{"formula": "removal of one hydrogen atom from an isolated PH2(NCO) molecule to leave PH(NCO)", "xc": "PBE0-D3(BJ)//ωB97X-D3(BJ)", "remark": "not checked against measurements", "bond dissociation energy at 0 K [eV]": 3.08}
{"formula": "the gas-phase dissociation SiFClBr → SiFBr + Cl", "xc": "PBE0-D3(BJ)//ωB97X-D3(BJ)", "remark": "not checked against measurements", "bond dissociation energy at 0 K [eV]": 2.93}